First-principles data

r²SCAN predicts that Y₄InGa₃ intermetallic (Pmm2) has a logarithmic derivative of the magnetic moment with respect to volume of -0.34 and an inverse volume compressibility of 69.1 GPa. r2SCAN+rVV10 gives Ag5AuTe6 (C2/m) a visible light transmittance of a 10 nm film of 71 %, a bandwidth of hyperbolic dispersion of 0.00 eV and a mean interband ε″ (800–2500 nm) of 31. r2SCAN+U gives helvine (Be₃Mn₄Si₃O₁₂S) a maximum sphere-projected spin moment of 4.11 μ_B, a mean spin splitting ⟨ΔEs⟩ of the filled bands (topmost 1 eV) of 0.030 eV, a splitting between spin-up and spin-down bands averaged over the bottom 1 eV of empty states of 0.040 eV and an energy difference E_non-AM − EAM between the most stable non-altermagnetic and altermagnetic orders of 0.0 meV per magnetic atom. r2SCAN+U gives Li3Cu4NiO8 (C2/m) a Cu 3d partial density of states at the Fermi level per eV per Cu atom of 0.46, a Ni 3d partial density of states at the Fermi level per eV per Ni atom of 0.045 and an O 2p partial density of states at the Fermi level per eV per O atom of 0.29. r2SCAN+rVV10 gives the iridium telluride IrTe₅ (C2/m) an ε1 at 633 nm of -8.2 and an imaginary part of the relative permittivity at 633 nm of 20. r²SCAN predicts that the calcium zinc gallium silicide CaZn₂GaSi (I4̄m2) has an E_f of -0.30 eV atom⁻¹. r²SCAN predicts that the 119Sn Mössbauer spectrum of BaAu2Sn2 (P4/nmm) has a ⟨δ⟩ relative to CaSnO₃ or SnO₂ of 2.09 mm/s. r2SCAN+rVV10 predicts that the zirconium vanadium selenide ZrVSe₄ (C2/m) has a net magnetization of 0.18 μB/atom. r²SCAN predicts that LiGaRh4O8 (F-43m) has a mean Bader atomic volume of lithium of 3.3 Å^3, a mean Bader atomic volume of gallium of 9.8 Å^3, a mean Bader atomic volume of rhodium of 11.5 Å^3 and a mean Bader atomic volume of oxygen of 11.6 Å^3. r²SCAN gives CrPd₉Zn₂ intermetallic (P4/mmm) a (ρλ)_max (worst transport axis) of 14.3 ×10⁻¹⁶ Ω m². r2SCAN shifted to the HSE06 gap gives LaScMoO6 (P312) a long-wavelength refractive index of 2.18, an ε∞ of 4.77, a n(589 nm) of 2.27, a static electronic birefringence of 0.057, a birefringence at 589 nm of 0.061 and an Abbe coefficient of 18. r²SCAN predicts that Sc2Ni2Sn3 (Cmcm) has an interband contribution to ε2 at 3 eV of 16 and an interband contribution to ε2 at 5 eV of 9.6.